First-principles data

When Sr in place of Hf at the 180° domain wall on (100) in polar orthorhombic (Pca21) HfO2 (with the tetragonal pattern reversed and the polar layers in register, charge -2, defect at (0, 0, 0) of the non-polar parent's cell, one defect per 51 Å² of wall) is calculated with r2SCAN+rVV10, the distance from Sr to its nearest bonded neighbor at the lowest-energy domain-wall site is 2.24 Å, the net atomic charge of Sr from Bader analysis, most stable site at the DW is 1.58 e, the distance from Sr to its nearest bonded neighbour in the preferred domain is 2.25 Å and the Bader partial charge of the strontium atom in its preferred domain is 1.58 e.